Calculated properties

DFT-PBEsol gives HfCdCu₂Se₄ [#1] an energy of formation of -0.5 eV/atom.

PBEsol+SOC gives Tl₃Al₉N₂ [#164] a density of states within about 0.4 eV of the Fermi level of 0.355 states/eV per atom.

PBEsol+D3(BJ) gives CS₂ [#62] a theoretical band gap of 3.1 eV.

DFT-r2SCAN predicts that CoPtFeMn [#44] (-3.6% uniaxial strain along [100]) has a theoretical band gap of 0.0 eV.

DFT-HSE06 predicts that NiPt₂Fe₃ [#12] (at 9 GPa) has a density of states within about 0.2 eV of the Fermi level of 0.409 states/eV per atom, a spin polarisation near the Fermi level of -36.84 % and a largest spin moment on one atom of 3.322 μB.

DFT-PBEsol predicts that ordered CdS₀.₂₅Se₀.₅Te₀.₂₅ [#115] (-0.5% uniaxial strain along [001]) has a theoretical band gap of 0.4 eV.

r2SCAN+D3(BJ)-ATM predicts that Y6In3O2 [I4/mmm] (+2.4% biaxial strain in the (001) plane) has a volume of 25 Å³/atom.

DFT-r2SCAN predicts that Co₂LaB₂ [#139] (on the lattice of LaTi2B2) has a mean distance to the nearest neighbour of 2.348 Å and a mean distance from the Co site to its 4 nearest neighbours of 2.083 Å.

DFT-HSE06 gives ZrAl₂SrO₆ [#155] a theoretical smallest direct gap of 5.164 eV.

DFT-PBEsol gives MnCoNi2Al4 [P4/mmm] a lowest optical phonon at the zone centre (negative if imaginary) of 121.0 cm⁻¹.

vdW-DF3-opt1 predicts that NiRh₄Si₂ [#166] has a volume of 13 Å³/atom.

DFT-r2SCAN predicts that SrCa4MgS6 [C2/m] has a theoretical smallest direct gap of 3.561 eV.

DFT-PBEsol predicts that InYOSe₂ [#129] has an energy of formation of -1.8 eV/atom.

DFT-PBEsol gives IrFe₃ [#123] (remark: without LO-TO splitting) a top optical phonon of 296 cm-1.

DFT-r2SCAN predicts that BiLa₆SbO₆ [#8] (remark: doubtful) has a hole mass (harmonic mean over directions) of 0.350 m_e.

r2SCAN+rVV10 predicts that TaPtF₆ [#12] (-1.2% biaxial strain in the (100) plane) has a volume of 14 Å³/atom.